We ran r²SCAN on Hf substituting for Nb in fergusonite LaNbO4 (C2/c) (1 in 4) (remark: doubtful) and found that its substitution energy is 1.0 eV.
When Mn substituting for Ru in VRu2Ga (Fm-3m) (1 in 16) is calculated with TM (remark: doubtful: it includes the strain energy of another functional's geometry), the substitution energy is 0.6 eV.
When Sb_{Ge} (site 2 of 3) in Sn3Si4Ge7 (R3) (1 out of 14) is calculated with r2SCAN+SOC (remark: doubtful: the k-mesh, or the interpolation on it, may be too coarse), the substitution energy is 0.8 eV.
We ran r2SCAN+D3(BJ) on C_{O} in RuLaBa2O6 (R-3) (1 out of 18) (remark: not the ground state; doubtful: it includes the strain energy of another functional's geometry) and found that its substitution energy is 6.0 eV.
When P_{C} (site 2 of 8) in NbTa4Hf3C8 (Cm) (1 out of 24) is calculated with SevenNet-0 (machine-learned potential), the substitution energy is 0.4 eV.
We ran MACE-MPA-0 (machine-learned potential) on B_{C} in Sc5C (R-3m) (1 out of 4) and found that its substitution energy is 1.5 eV.
We ran HSE06+D3(BJ) on Si_{As} in AsP (P2_1/m) (1 out of 16) (remark: doubtful: it includes the strain energy of another functional's geometry) and found that its substitution energy is 0.3 eV.
We ran r²SCAN on As_{Si} (next to 8 Mo and 2 P) in Mo10Si5P (I422) (1 out of 15) and found that its substitution energy is 1.6 eV.
We ran MACE-MPA-0 (machine-learned potential) on Sn_{Bi} in Bi2AuY (P4/mmm) (1 out of 16) and found that its substitution energy is -0.2 eV.
When Ni substituting for Pb in pyrite-type PbO2 (Pa-3) (1 in 8) is calculated with HSE06 (remark: doubtful: it includes the strain energy of another functional's geometry), the substitution energy is 2.1 eV.
We ran HSE06+D3(BJ) on Br_{S} (site 8 of 8) in ordered Hf0.25Zr0.5Ti0.25S2 (P1) (1 out of 16) and found that its substitution energy is 0.4 eV.
We ran BEEF-vdW on Ca_{Ba} in Al4GaAg3Ba2 (C222) (1 out of 6) (remark: doubtful: it includes the strain energy of another functional's geometry) and found that its substitution energy is 0.1 eV.
When S_{O} (next to 6 Cd) in ordered Cd0.8Hg0.2O (C2/m) (1 out of 15) is calculated with r²SCAN, the substitution energy is 1.7 eV.
We ran r2SCAN+D3(BJ) on Bi_{Si} (site 1 of 2) in silicon diselenide (SiSe2) (P2_1/c) (1 out of 8) and found that its substitution energy is 1.6 eV.
We ran r²SCAN on Si_{As} in Sr5As3 (P6_3/mcm) (1 out of 12) and found that its substitution energy is 2.2 eV.
We ran PBEsol on As substituting for O (1-fold site) in tetragonal PbTiO3 (P4mm) (1 in 18) and found that its substitution energy is 6.0 eV.
When Hf substituting for Sc (8-fold site) in YSc4Ir5 (P4/mmm) (1 in 16) is calculated with r²SCAN, the substitution energy is 0.1 eV.
When Se_{O} in NbHfBa2O6 (I4/mmm) (1 out of 18) is calculated with HSE06, the substitution energy is 5.4 eV.
When Sn_{Sb} in BiCa2SbO6 (R-3) (1 out of 4) is calculated with vdW-DF-cx (remark: doubtful: it includes the strain energy of another functional's geometry), the substitution energy is 0.5 eV.
When Cu_{Ir} in IrSb (P6_3/mmc) (1 out of 24) is calculated with HSE06, the substitution energy is 0.3 eV.
When Pt_{Ir} (next to 12 Ir) in Ir7Ru (Fm-3m) (1 out of 28) is calculated with OFR2, the substitution energy is 0.2 eV.
We ran HSE06 on Cu_{Au} in AuCo2S4 (I4_1/amd) (1 out of 4) (remark: doubtful: it includes the strain energy of another functional's geometry) and found that its substitution energy is -0.8 eV.
We ran r2SCAN+rVV10 on Cl substituting for O (2-fold site) in ZnP2O4H4 (Pmma) (1 in 16) and found that its substitution energy is 4.4 eV.
When Br_{Se} in Zn2Pd8Se (P4/mmm) (1 out of 4) is calculated with r2SCAN+SOC (remark: doubtful: it includes the strain energy of another functional's geometry), the substitution energy is 1.5 eV.
We ran r2SCAN+rVV10 on Pd_{Al} in AlCo2Si2 (P-3m1) (1 out of 6) (remark: doubtful) and found that its substitution energy is 1.9 eV.
When Zn substituting for Cd (site 3 of 3) in PbCdS2 (P1) (1 in 6) is calculated with PBEsol, the substitution energy is 0.2 eV.
We ran r2SCAN+rVV10 on Au_{Sn} (3-fold site) in tritin tetroxide (Sn3O4) (P2_1/c) (1 out of 12) and found that its substitution energy is 4.3 eV.
When Cd_{Hg} (site 2 of 3) in Zn3Hg3SeTe5 (Pm) (1 out of 6) is calculated with SevenNet-l3i5 (machine-learned potential), the substitution energy is -0.6 eV.
When Au_{Zn} (site 5 of 5) in Zn5CdSe4Te2 (Cm) (1 out of 15) is calculated with r²SCAN, the substitution energy is 2.2 eV.
We ran HSE06 on In_{Ir} (site 3 of 3) in Ir3Ru (C2/m) (1 out of 24) and found that its substitution energy is 0.4 eV.
We ran vdW-DF3-opt1 on Ga_{B} in BSi2P (I-42d) (1 out of 10) (remark: doubtful: it includes the strain energy of another functional's geometry) and found that its substitution energy is 1.3 eV.
When Ir substituting for Ru in NaCa3RuO6 (R-3c) (1 in 4) is calculated with PBEsol (remark: not the ground state; doubtful), the substitution energy is 0.8 eV.